Computed values

Calculations on F on O's site in amorphous In-Ga-Zn oxide (In:Ga:Zn = 1:1:2) (mean over 3 sites with 2 Ga + 1 Zn around the replaced O) with DFT-HSE06 (remark: a learned potential made the glass; not checked against measurements) yield a reaction energy ΔE for V_O (charge 0) + ½F₂ → filled site (charge +1) with EF at the conduction band minimum (negative if favourable) of -4.36 eV.